DFT results

orthorhombic Mg4La2PtAg (No. 38), (010)-oriented surface, thickness t = 6.6 Å; r²SCAN+SOC; E_vac − EF: 3.2 eV
rhombohedral CsZn2BO3Cl2 (No. 155); SevenNet-l3i5 (machine-learned potential); V/N: 24 A^3/atom
Fe3Al (Fm-3m), Au substituting for Fe (next to 8 Fe), 1 in 24; BEEF-vdW (remark: doubtful); total spin magnetic moment of the cell: 48.21 μ_B
orthorhombic Mg2CdHgTe4 (No. 38), tellurium-site iodine (I(Te)) (next to 1 Cd, 1 Hg and 2 Mg), 1-in-16 replacement; r²SCAN+D3(BJ)-ATM; ΔE_sub: 0.5 eV
orthorhombic CaPdCd (No. 62); r²SCAN+D3(BJ)-ATM; V/N: 22 A^3/atom
La3NbO7 (C2221), Sn substituting for Nb, 1 in 4; HSE; calculated largest gap near EF: 2.918 eV; calculated energy gap between occupied and unoccupied states: 1.944 eV; total spin magnetic moment of the cell: 1 μ_B; maximum site-projected spin moment: 0.479 μ_B [experiment: undoped La3NbO7 (phase not stated): band gap = 3.9 eV (powder)]
orthorhombic TaMoS4 (No. 51), two-dimensional (2D) nanosheet, 1-layer-thick film; rVV10; E_vac − EF: 6.1 eV
monoclinic CaCdI4 (No. 12); HSE06+D3; mean layer spacing: 7.133 Å
orthorhombic ordered Mg0.5Cd0.5O (No. 59), (010)-oriented surface, thickness t = 4.5 Å; HSE; E_vac − E_CBM: 3.0 eV
tetragonal RhNi3Al4 (No. 123), (110)-oriented surface, thickness t = 6.1 Å; GGA-PBEsol (remark: doubtful: the k-mesh, or the interpolation on it, may be too coarse); E_vac − EF: 4.8 eV
tetragonal CuAl2AsSe2 (No. 119), selenium-site antimony (Sb(Se)), 1-in-10 replacement; r²SCAN; unit cell dimension a: 3.965 Å; lattice constant c: 17.12 Å; average bond length at the dopant site (4 nearest neighbors): 2.569 Å; ΔV/V (per-atom volumes): 1.814 %
tetragonal ScTa2Ga4 (No. 139); r²SCAN; electronic density of states near the Fermi level (within about 0.2 eV): 0.346 states/eV per atom
Mg2FeO4 (I41/amd), neutral Fe vacancy, 28-atom cell; r²SCAN; electronic density of states near the Fermi level (within about 0.4 eV): 0.265 states/eV per atom; spin polarisation in the vicinity of the Fermi level: 94.84 %; total spin magnetic moment of the cell: 8 μ_B; maximum site-projected spin moment: 3.342 μ_B
Ti6Al2N (Fm-3m), neutral Al vacancy, 36-atom cell, from the pure elements; r²SCAN; defect formation enthalpy ΔHf: 4.0 eV
monoclinic Sc2CuGe2 (No. 12), (010)-oriented surface, thickness t = 6.0 Å; HSE (remark: doubtful: it includes the strain energy of another functional's geometry); surface formation energy: 1.6 J/m2
monoclinic ScWN3 (No. 11); PET-MAD-S 1.6 (machine-learned potential); V/N: 14 A^3/atom